{"compound": "tetragonal Ti₂Ir₃CuSi₄", "space_group": "P-4m2", "system": "using the Zr₂Ir₃CuSi₄ cell parameters", "method": "r2SCAN", "avg. NN distance rNN [Å]": 2.457, "mean bond length between the Ti site and its 16 nearest neighbours [Å]": 3.106}
{"compound": "Ti2CoPd2Si4", "space_group": "P-3m1", "system": "+1.6% uniaxial strain along [11-20], other dimensions held", "method": "PBEsol", "D(E) averaged from about 0.2 eV below to about 0.2 eV above EF [states/eV per atom]": 0.600, "strain energy per atom [meV/atom]": 2.416, "uniaxial tensile stress (negative in compression) [GPa]": 3.689}
{"compound": "Sc2PtAl4Pb2", "space_group": "I4/mmm", "system": "on the lattice of Sc2PtAl4Ge2", "method": "r2SCAN", "D(E) averaged from about 0.2 eV below to about 0.2 eV above EF [states/eV per atom]": 0.290}
{"compound": "ScCrO4", "space_group": "Cmcm", "method": "MACE-MPA-0 (machine-learned potential)", "lowest zone-center optical phonon frequency (negative if imaginary) [cm-1]": 111.0}
{"compound": "rhombohedral SrCa₃Hf₄Sb₈", "space_group": "R-3m", "system": "under 6 GPa", "method": "HSE06", "computed energy band gap [eV]": 0.00}
{"compound": "orthorhombic TaNbRu₂Cu₄", "space_group": "Pmm2", "system": "-2% [001] uniaxial strain", "method": "r2SCAN", "unit cell dimension a [Å]": 3.683, "b-axis length [Å]": 3.921, "c-axis length [Å]": 7.526, "D_calc [g/cc]": 11.15, "avg. NN distance rNN [Å]": 2.587, "minimum distance from Ta to its nearest neighbors [Å]": 2.533}
{"compound": "hexagonal VCrPt₆", "space_group": "P-6m2", "method": "LDA", "D(E) averaged from about 0.2 eV below to about 0.2 eV above EF [states/eV per atom]": 1.351, "degree of spin polarisation around EF [%]": 19.40, "maximum atom-resolved spin moment [Bohr magnetons]": 2.434}
{"compound": "rhombohedral Pt₂AgSn₄", "space_group": "R-3m", "method": "SCAN", "D(E) averaged from about 0.2 eV below to about 0.2 eV above EF [states/eV per atom]": 0.330}